Calculated properties

Q: What does r2SCAN+rVV10 give for amorphous Sn7Se93 (remark: a learned potential made the glass; its conductivities tend to be high)?
A: The amorphous limit of thermal conductivity (Cahill–Pohl) at 300 K is 0.23 W/(m·K), the κ_min (Cahill-Pohl, high-T limit) is 0.23 W/(m·K), the longitudinal speed of sound is 1.98 km s⁻¹ and the transverse sound speed cT is 1.04 km s⁻¹.

Q: What does r2SCAN+rVV10 give for amorphous Si70La13Zr10P7 oxide (remark: a learned potential made the glass; this method failed its lab check; its conductivities tend to be low)?
A: The κ at 300 K in the Allen-Feldman model is 0.673 W/(m·K) and the thermal diffusivity a (T = 300 K) is 0.369 mm²/s.